Crystal	Symmetry	System	Theory	Result
Bi2GeS4	I-4m2	-	PET-OMAD-S (machine-learned potential)	formation energy -0.27 eV per atom
iron nickel zinc nitride (Fe2NiZnN)	P4/mmm	-	DFT-PBEsol	cell parameter a 3.709 Å; lattice parameter c 3.770 Å; density 7.995 g/cm3; mean nearest-neighbor separation 2.014 Å
Y2Sn3 intermetallic	Cmcm	-	DFT (r2SCAN)	density 6.252 g/cm3; mean nearest-neighbor separation 3.010 Å; cell parameter a 4.309 Å; lattice parameter b 30.73 Å; lattice parameter c 4.285 Å; mean first-shell distance ⟨R⟩ for the Sn site 2.928 Å
CdHg4S2Se3	Imm2	-	Stillinger-Weber (force field)	lowest optical-branch frequency at the BZ center (negative for an imaginary mode) 39.91 cm-1
Co5Al2 intermetallic	R-3m	-	SevenNet-0 (machine-learned potential)	formation energy -0.27 eV per atom
BGaP2	P3m1	+1.6% biaxial strain in the (11-20) plane, other dimensions held	GW (G0W0 from r²SCAN)	calculated band gap 1.00 eV
scandium phosphide (Sc7P3)	P63mc	-	hybrid DFT (HSE06)	formation energy -1.08 eV per atom
Ta3Sn intermetallic	Pm-3n	+1% biaxial strain in the (110) plane	DFT-PBEsol	electronic density of states near the Fermi level (within about 0.2 eV) 1.120 states/eV per atom; strain energy per atom 2.071 meV/atom; direction-averaged in-plane stress σ_ip (positive for tension) 1.815 GPa
ZrIrGa5 intermetallic	P4/mmm	-1% biaxial strain in the (001) plane	DFT (r2SCAN)	strain along the (001) plane normal 0.859 %
zirconium tantalum carbide (ZrTa3C2)	C2/m	-	DFT (r2SCAN)	density 12.55 g/cm3; mean nearest-neighbor separation 2.209 Å; cell parameter a 10.09 Å; lattice parameter b 6.316 Å; lattice parameter c 7.413 Å; conventional unit cell angle β 132.5 degrees
Ca2CoPtN	P4/mmm	-	hybrid DFT (HSE06)	volume 17.4 Å3/atom
CrPt2Cd intermetallic	P4/mmm	-1.2% uniaxial strain along [110]	MACE-MPA-0 (machine-learned potential)	volume 15.9 Å3/atom
Mg2PbSnS4	P2/m	-	TASK	hole effective mass (harmonic mean over directions) 0.357 m_e
Cu5Co2Ni5	C2/m	-	PET-OMat-S (machine-learned potential)	lowest optical-branch frequency at the BZ center (negative for an imaginary mode) 134.9 cm-1
HOSm	R-3m	-	SevenNet-l3i5 (machine-learned potential)	volume 13.9 Å3/atom
Co4LiIn3	P4/mmm	-	OFR2	electronic density of states near the Fermi level (within about 0.2 eV) 0.618 states/eV per atom; DOS spin polarization near E_F -10.38 %; maximum atom-resolved spin moment 1.460 Bohr magnetons